Simulation summary

At the r2SCAN+rVV10 level, C2H6BaN8O4 (C2/c) shows a gap slope with pressure of -40.4 meV/GPa, a computed gap slope with log volume of 1.46 eV, a computed least direct gap slope with log volume of 1.57 eV and a hydrostatic bulk modulus of 36.1 GPa. According to r2SCAN, AlAgSc2 (P4/mmm) has a reflectance (450 nm) of 48 %, a reflectance (550 nm) of 53 %, a reflectance (633 nm) of 61 % and a reflectance (650 nm) of 61 %. At the r2SCAN level, HfTaIr6 (P4/mmm) shows a colour CIELAB (L*) of 77, a colour CIELAB (a*) of -1, a colour CIELAB (b*) of -6 and a colour CIELAB (C*) of 6. According to r2SCAN, La3RuAl3Si2 (P-62m) has a field gradient Vzz (La) of 5.63 ×10²¹ V/m², a field gradient's asymmetry (La) of 0.46, a quadrupole coupling size (La) of 28.0 MHz, a highest NQR line (La) of 5.87 MHz, a field gradient Vzz (Ru) of -4.97 ×10²¹ V/m² and a field gradient's asymmetry (Ru) of 0.00. According to r2SCAN+rVV10, C11H12Cl2 (P-1) has an electron density of states mass of 9.2 m_e, an effective density of conduction states at 300 K of 7e+20 per cm³, a distance to the next conduction band of 0.11 eV, a hole mass of 7.7 m_e, a hole density of states mass of 8.6 m_e and an effective density of valence states at 300 K of 6.3e+20 per cm³. According to r2SCAN, Pd8W (I4/mmm) has a states at Fermi level with spin-orbit coupling of 0.65 per eV per atom. At the r2SCAN+U level, NiGaCrO4 (Imma) shows an electron mass (along b) of 0.84 m_e, an electron mass (along a) of 1.1 m_e and an electron mass (along c) of 2.1 m_e. According to r2SCAN+rVV10, Pt3NiTe8 (C2/m) has a states at the Fermi level per eV per atom of its element (Ni 3d) of 0.55, a states at the Fermi level per eV per atom of its element (Pt 5d) of 0.19, a states at the Fermi level per eV per atom of its element (Te 5s) of 0.023 and a states at the Fermi level per eV per atom of its element (Te 5p) of 0.35.